| Compound | Space group | System | Functional | Remark | Result |
|---|---|---|---|---|---|
| InP | - | complex of magnesium on the indium site and a missing phosphorus atom, charge 0, atom: P with 1 Mg at 2.45 Å and 3 In at 2.54 to 2.55 Å, 2.5 Å from the defect | DFT-r2SCAN | the vacancy's electrons may be shared out unevenly | Bader charge of P (ground state) -1.11 e; change in the Bader charge of P (from the perfect crystal) -0.29 e |
| substitutional P on the Zr site in amorphous Zr41Si11N48 | - | mean over sites | DFT-r2SCAN | a learned potential made the glass | Bader charge of P 1.57 e; Bader volume of P 12.6 Å³; magnetic moment of P 0 μB; distance from P to its nearest atom 1.70 Å |
| Ni2Al3 | P-3m1 | P trapped at a vacancy of Ni, P next to 8 Al and 3 Ni | DFT-r2SCAN | - | Bader charge of P -2.09 e; Bader volume of P 24.0 Å³ |